According to r2SCAN meta-GGA, LiCuHgCl4 (I-4) has a volume of 24.5 Å3/atom.
At the r²SCAN+U level, BiMnF8 (C2/m, monoclinic) shows a volume of 14.0 Å3/atom.
At the HSE06 hybrid DFT level, thallium(I) orthoborate (Tl3BO3) (P63/m, hexagonal) shows a calculated minimum direct energy gap of 2.24 eV.
According to HSE06 hybrid DFT, ordered Na0.5Li0.5LuO2 (Cccm, orthorhombic) has a volume of 12.5 Å3/atom.
According to HSE06 hybrid DFT, ordered Cs0.4K0.6CdP (Amm2, orthorhombic) has a calculated bandgap of 0.86 eV.
At the r2SCAN meta-GGA level, iron(III) oxyhydroxide (FeO2H) (Pnnm, orthorhombic) shows a density ρ of 4.64 g cm⁻³, a ΔE vs. competing phases of 46 meV atom⁻¹ and an atomization energy per atom of 4.57 eV atom⁻¹. In experiments on FeO2H (goethite (α), Pnma), the density is 4264 kg/m³.
At the r²SCAN+rVV10 level, PbHgTe2 (Pnma) shows a formation energy from the elements of -0.28 eV atom⁻¹.
At the DFT (PBE) level, KZn4P3 (R-3m, rhombohedral) shows a density ρ of 3.99 g cm⁻³ and an atomization energy per atom of 2.29 eV atom⁻¹.